{"formula": "zinc-blende BP", "sg": "F-43m, cubic", "case": "(1 1 0) face, slab thickness = 9.6 Å", "xc": "PBE+D3(BJ)", "remark": "doubtful: it includes the strain energy of another functional's geometry", "surface energy γ [J/m2]": 2.42}
{"formula": "KNaTe", "sg": "Pnma, orthorhombic", "case": "(0 0 1) face, slab thickness = 4.7 Å", "xc": "PET-OMat-S (machine-learned potential)", "surface energy γ [J/m2]": 0.22}
{"formula": "LaSO", "sg": "Cmce", "case": "(110) surface, 8.1 Å film", "xc": "PET-MAD-S 1.6+D3(BJ) (machine-learned potential)", "surface energy γ [J/m2]": 1.16}
{"formula": "FeNi", "sg": "R-3m, rhombohedral", "case": "(11-20) face, slab thickness = 7.4 Å", "xc": "WC", "remark": "doubtful: it includes the strain energy of another functional's geometry", "surface energy γ [J/m2]": 2.61}
{"formula": "hexagonal NW", "sg": "P-6m2, hexagonal", "case": "(11-20) face, slab thickness = 8.6 Å", "xc": "GGA-PBE", "surface energy γ [J/m2]": 1.65}
{"formula": "AlAsIn2P2", "sg": "Cm, monoclinic", "case": "(0 1 0) face, slab thickness = 8.2 Å", "xc": "PBE+D3", "remark": "doubtful: it includes the strain energy of another functional's geometry", "surface energy γ [J/m2]": 0.81}
{"formula": "B2FeNi", "sg": "Pmn2_1, orthorhombic", "case": "(0 1 0) face, slab thickness = 10.4 Å", "xc": "PET-OMAD-S (machine-learned potential)", "surface energy γ [J/m2]": 2.68}
{"formula": "pyrite-type Se2Zn", "sg": "Pa-3, cubic", "case": "(1 1 0) face, slab thickness = 4.4 Å", "xc": "GGA-PBE", "remark": "doubtful: it includes the strain energy of another functional's geometry", "surface energy γ [J/m2]": 0.15}
{"formula": "WMo3", "sg": "Immm", "case": "(010) surface, 8.9 Å film", "xc": "GGA-PBEsol", "surface energy γ [J/m2]": 3.24}
{"formula": "Sc2GaN3", "sg": "P-3m1", "case": "(10-10) surface, 8.1 Å film", "xc": "GGA-PBE", "remark": "doubtful: it includes the strain energy of another functional's geometry", "surface energy γ [J/m2]": 2.78}
{"formula": "SnSi", "sg": "I-4m2", "case": "(100) surface, 10.7 Å film", "xc": "SevenNet-0 (machine-learned potential)", "surface energy γ [J/m2]": 0.25}
{"formula": "Y3Ru", "sg": "Pnma", "case": "(100) surface, 7.2 Å film", "xc": "r²SCAN+rVV10", "remark": "doubtful: it includes the strain energy of another functional's geometry", "surface energy γ [J/m2]": 1.19}
{"formula": "SbTe4V", "sg": "Pmn2_1, orthorhombic", "case": "(1 0 0) face, slab thickness = 5.4 Å", "xc": "GGA-PBEsol", "surface energy γ [J/m2]": 0.31}
{"formula": "ScYO3", "sg": "C2/m", "case": "(100) surface, 17.5 Å film", "xc": "SevenNet-l3i5 (machine-learned potential)", "surface energy γ [J/m2]": 0.89}
{"formula": "O5RuW", "sg": "Amm2, orthorhombic", "case": "(0 1 0) face, slab thickness = 3.9 Å", "xc": "DFT-LDA", "remark": "doubtful: it includes the strain energy of another functional's geometry", "surface energy γ [J/m2]": 0.82}
{"formula": "AgAu", "sg": "R-3m, rhombohedral", "case": "(11-20) face, slab thickness = 7.2 Å", "xc": "EAM (force field)", "surface energy γ [J/m2]": 1.14}
{"formula": "tetragonal scheelite BiO4V", "sg": "I4_1/a, tetragonal", "case": "(0 0 1) face, slab thickness = 11.6 Å", "xc": "PET-MAD-S 1.6+D3(BJ) (machine-learned potential)", "surface energy γ [J/m2]": 0.61}
{"formula": "InAl2As2Sb", "sg": "Imm2", "case": "(010) surface, 4.2 Å film", "xc": "GGA-PBEsol", "surface energy γ [J/m2]": 0.55}
{"formula": "CrMnAlSb", "sg": "P21", "case": "(001) surface, 9.9 Å film", "xc": "optB88-vdW", "remark": "doubtful: it includes the strain energy of another functional's geometry", "surface energy γ [J/m2]": 0.96}
{"formula": "CrTiN2", "sg": "P4/mmm", "case": "(110) surface, 8.3 Å film", "xc": "SevenNet-0 (machine-learned potential)", "surface energy γ [J/m2]": 0.81}
{"formula": "chalcopyrite AgGaS2", "case": "(1 1 0) face, slab thickness = 4.1 Å", "xc": "PET-OMAD-S (machine-learned potential)", "surface energy γ [J/m2]": 0.36}
{"formula": "δ-AuSn", "case": "(10-10) face, slab thickness = 15.3 Å", "xc": "GGA-PBE", "surface energy γ [J/m2]": 0.52}
{"formula": "orthorhombic GeNi", "sg": "Pnma, orthorhombic", "case": "(0 0 1) face, slab thickness = 11.5 Å", "xc": "GGA-PBEsol", "surface energy γ [J/m2]": 1.68}
{"formula": "ordered W0.5Mo0.5N", "sg": "P3m1, trigonal", "case": "(11-20) face, slab thickness = 4.4 Å", "xc": "MACE-MPA-0 (machine-learned potential)", "surface energy γ [J/m2]": 1.42}